DFT results

Calculations on InGaAl2O6 [Cm] (-0.5% biaxial strain in the (001) plane) with MACE-MPA-0 (machine-learned potential) yield an energy relative to the unstrained cell of 0.396 meV/atom and a mean in-plane stress, positive in tension of -1.146 GPa.

With PBEsol, we obtain for V6GeAl [Pm-3] a net magnetic moment of 0.14 μB per atom.